{"formula": "clean Si(001)-2×1, strained by +1.5% in its plane", "case": "neutral P atom on Si's site, computational cell spanning 2.44 nm^2", "xc": "RPBE//r2SCAN+rVV10", "remark": "r2SCAN+rVV10 missed its lab check; the reference's carrier lies at the surface, so it depends on that one's depth", "segregation energy from the ninth atomic layer to the top atomic layer (negative if favourable) [eV]": -0.96, "E_seg from layer 9 to layer 2, negative if favourable [eV]": -0.36, "E_seg from layer 9 to layer 3 between dimer rows, negative if favourable [eV]": 0.01, "segregation energy from the ninth atomic layer to the third atomic layer (under a dimer row), negative if favorable [eV]": -0.44, "layer-9-to-layer-4 segregation energy at a between-row site, negative for favourable segregation [eV]": -0.05, "E(layer 4, under a dimer row) − E(layer 9), negative if favorable [eV]": -0.47}
{"formula": "clean Ge(001)-2×1, strained by −3.0% in its plane", "case": "neutral Bi atom on Ge's site, 1.20 nm² cell", "xc": "r2SCAN+rVV10", "remark": "this method missed its lab check; includes a rearrangement of the surface", "segregation energy from layer 9 to the surface layer, negative if favorable [eV]": -2.31, "segregation energy from the ninth to the third atomic layer (under a dimer row), negative if favourable [eV]": -0.52}
{"formula": "clean Si(001)-2×1 with +1.5% in-plane biaxial strain", "case": "neutral N atom on Si's site, 2.44 nm² simulation cell", "xc": "RPBE//r2SCAN+rVV10", "remark": "r2SCAN+rVV10 missed its lab check; includes a rearrangement of the surface", "segregation energy from layer 9 to the surface layer, negative if favorable [eV]": -2.24, "segregation energy from layer 9 to layer 3 (between dimer rows), negative if favorable [eV]": 0.21, "segregation energy from the ninth to the third atomic layer (under a dimer row), negative if favourable [eV]": -1.38, "ΔE(9→4) between dimer rows, negative when favorable [eV]": 0.01, "layer-9-to-layer-4 segregation energy, beneath-dimer-row position, negative values favour segregation [eV]": -1.63, "ΔE(9→6), negative when favorable [eV]": -0.01}
{"formula": "hydrogen-covered diamond (001) with 2×1 periodicity", "case": "neutral As atom on C's site, 1.01 nm² simulation cell", "xc": "HSE06-D3(BJ)//r2SCAN+rVV10", "remark": "r2SCAN+rVV10 missed its lab check; a carrier lies partly on the slab's underside; includes a rearrangement of the surface; its electronic state is in doubt; may include the trapping of the dopant's carrier", "segregation energy from layer 9 to the surface layer, negative if favorable [eV]": -5.35, "segregation energy from layer 9 to layer 2, negative if favorable [eV]": -4.10, "E_seg(L9→L1), that site's H going to ½ H₂(g), negative if favourable [eV]": -7.55}
{"formula": "clean Si(001)-(2×1) surface", "case": "neutral Te atom on Si's site, 2.36 nm² simulation cell", "xc": "rev-vdW-DF2//r2SCAN+rVV10", "remark": "r2SCAN+rVV10 missed its lab check; a structure isn't fully relaxed; includes a rearrangement of the surface; may include the trapping of the dopant's carrier", "segregation energy from layer 9 to the surface layer, negative if favorable [eV]": -3.20, "segregation energy from the ninth to the third atomic layer (under a dimer row), negative if favourable [eV]": -0.65}